First-principles data

r2SCAN gives Fe2Sn13 [P-1] an E_f of 0.2 eV/atom.

r2SCAN predicts that Ca2La2O5 [Cmcm] has an E_f of -3.4 eV/atom.

r2SCAN+rVV10 predicts that Mg3O2(TeO3) [P63mc] has an E_f of -2.1 eV/atom.

r2SCAN predicts that Ta2RuSi [P42/n] has an E_f of -0.6 eV/atom.

r2SCAN+U predicts that TiScFeO5 [P-1, triclinic] has an E_f of -3.0 eV/atom.

HSE06 gives ReTaBaKO6 [F-43m, cubic] an E_f of -2.4 eV/atom.

r2SCAN gives FeBaSbSe4 [P21/c, monoclinic] an E_f of -0.9 eV/atom.

r2SCAN+U predicts that Ga3MnO6 [C2/c, monoclinic] has an E_f of -2.1 eV/atom.

r2SCAN predicts that Be2BaP2 [I4/mmm, tetragonal] has an E_f of -0.9 eV/atom.

r2SCAN gives AuZrMg2 [C2/m, monoclinic] an E_f of -0.3 eV/atom.

r2SCAN predicts that PdZrB [P321, trigonal] has an E_f of -0.9 eV/atom.

r2SCAN gives Cu2RhTi2Ge2Si2 [P212121, orthorhombic] an E_f of -0.4 eV/atom.